Calculated properties

A tin–tungsten defect pair (SnHf–WHf) in monoclinic HfO₂ (net charge +2 e) was studied in r2SCAN, where its Bader effective charge of an individual Hf atom at a distance of 4.4 Å from the defect center equals 2.65 e.